Calculated properties

| compound | space group | system | theory | result |
|---|---|---|---|---|
| ZrTiCo2Cu2In2 | P-4m2 | +0.8% biaxial strain in the (110) plane | HSE12s+SOC | D(E) averaged from about 0.2 eV below to about 0.2 eV above E_F 0.407 states/eV per atom; strain-induced change in total energy 1.008 meV atom⁻¹; average in-plane stress (tensile positive) 1.287 GPa |
| Cd4SSe2Te | I-42m | - | Stillinger-Weber (force field) | arithmetic mean of the Voigt and Reuss shear moduli 29.66 GPa; polycrystalline Young's modulus (Hill) 74.82 GPa; c11 84.65 GPa; c12 36.24 GPa; c13 36.23 GPa; c33 83.55 GPa |
| Ca2AuO2Br | R-3m | -3% biaxial strain in the (0001) plane | AM05 | volume 18.9 Å³ per atom |
| Sr8IrRu3 | Pm-3m | - | DFT-r2SCAN | theoretical density 5.283 g/cm3; mean nearest-neighbor separation 3.125 Å; unit-cell parameter a 7.218 Å; average distance between Ir and its 8 nearest neighbours 3.125 Å; average distance between Ru and its 8 nearest neighbours 3.126 Å |